DFT results

We ran PBEsol on Zn+Zr co-substituted rocksalt GaN (cation-site fractions: 25% Zn, 25% Zr) (fully relaxed, single Ga24Zn12Zr12N48 SQS) (remark: the same calculation in r2SCAN+rVV10 missed its lab check) and found that its energy relative to the wurtzite phase is 350.6 meV per formula unit.